| Compound | Case | Theory | Remark | Energy of the overall reaction per atom removed [eV] |
|---|---|---|---|---|
| α-AlF₃(011̄2) at its sixfold-coordinated site | reaction Al* + 3 F* + CF3COOH(g) → Al vacancy + AlF2(CF3COO)(g) + HF(g) at a top Al atom (originally bonded to 6 F), cell area 1.92 nm² | HSE06-D3(BJ)//r2SCAN+rVV10 | r2SCAN+rVV10 missed its lab check on which materials etch | 5.07 |